First-principles data

ZrW2S2Se4 (P-3m1) by optB88-vdW -> lowest zone-center optical phonon frequency (negative if imaginary) 20.15 cm^-1